[HSE06] Ag2 Se3 Sn1(010) slab [Cmc21], 11.0 Å film: mean distance to the nearest neighbour = 2.543 Å, distance between the film's outermost nuclei = 9.205 Å, shortest distance between two atoms = 2.434 Å
[HSE12] Sc3PtGa2Al3 [P-62m], (10-10) surface, 17.3 Å film: work function = 3.85 eV
[HSE06] C2 Hf1 Si1 [Pmc21]: lattice constant a = 3.339 Å, lattice constant b = 6.163 Å, lattice constant c = 4.890 Å, density = 7.611 g/cm³, mean distance to the nearest neighbour = 1.942 Å, shortest distance between two atoms = 1.847 Å
[PBEsol+DMFT] Cr1 Nb3 [Fm-3m]: largest lasting moment of a d shell in the paramagnet = 0.583 μB, largest instantaneous moment of a d shell = 2.165 μB, mass enhancement of the quasiparticles = 1.271
[PET-OMat-S (machine-learned potential)] D019 MoCo3 [P63/mmc], Y substituting for Mo, 1 in 6: substitution energy = 0.98 eV
[r2SCAN] CaAgCuSi2 [I-4m2], (100) surface, 4.1 Å film: work function = 3.52 eV
[WC] ordered Rb2Se0.25S0.25Te0.5 [P2/m]: volume = 45.0 Å³ per atom
[mTASK] Cd1 Mg1 S2 Se1 Zn1 [Cc]: hole mass (harmonic mean over directions) = 0.653 m_e, median energy of the optical transitions = 8.428 eV
[PBEsol] Hf2 S1 Se5 Ta1, Bi-on-Ta substitution in a sheet, 1 in 5 (remark: doubtful): substitution energy = 1.89 eV
[PBEsol] Co3 Ni1 Rh2(11-20) slab [P3m1], 6.4 Å film: surface energy = 2.73 J/m²
[HSE06] La1 Mg5 Y2 [I4/mmm], neutral interstitial B, 40-atom cell, from the pure elements (remark: doubtful: it includes the strain energy of another functional's geometry): formation energy = 0.29 eV
[r2SCAN] ordered InSe0.5S0.5(110) slab [Pmn21], 11.4 Å film: electron affinity = 4.80 eV